breakdown of CHC(O)CCHCO already adsorbed on iridium (100) into CHCC(CH)O* and CO* by rev-vdW-DF2 → transition-state C–C bond length for the bond being broken 1.81 Å, magnitude of the imaginary vibrational wavenumber at the saddle point, slab kept rigid 373 cm^-1, net charge on the adsorbate at the saddle point (Bader partitioning) -0.82 e, ΔE_ZPE‡ for the forward reaction -0.05 eV
transfer of one C atom from CHC* to the Si/Ti-terminated C54-TiSi2(131) surface (axes a < b < c) to give CH* and C* by rev-vdW-DF2 → transition-state C–C bond length for the bond being broken 2.24 Å, magnitude of the imaginary vibrational wavenumber at the saddle point, slab kept rigid 299 cm^-1, net charge on the adsorbate at the saddle point (Bader partitioning) -3.07 e, ΔE_ZPE‡ for the forward reaction -0.05 eV
reaction CCHCHC* → CHCHC* + C* on Si-terminated hexagonal MoSi2(10-11) by rev-vdW-DF2 → transition-state C–C bond length for the bond being broken 2.10 Å, magnitude of the imaginary vibrational wavenumber at the saddle point, slab kept rigid 407 cm^-1, net charge on the adsorbate at the saddle point (Bader partitioning) -3.98 e, ΔE_ZPE‡ for the forward reaction -0.10 eV
reaction CHC* → CH* + C* on Al/Cu-terminated η2-CuAl(001) (axes b < c < a) by rev-vdW-DF2 (remark: the surface itself rearranges) → transition-state C–C bond length for the bond being broken 2.07 Å, magnitude of the imaginary vibrational wavenumber at the saddle point, slab kept rigid 330 cm^-1, net charge on the adsorbate at the saddle point (Bader partitioning) -2.97 e, ΔE_ZPE‡ for the forward reaction -0.04 eV